DFT results

r²SCAN on HSE06 geometries gives Rh on Ge's site in rutile GeO2 (space group P42/mnm) (charge 0, spin 1/2, about D2h symmetry, nucleus: Ge with 6 O at 1.86 to 1.92 Å, 2.9 Å from the atom with the most spin, mean of 2 alike) a ⁷³Ge quadrupolar coupling constant of -20.6 MHz and a net spin within the atom's Voronoi cell of -0.001 electrons.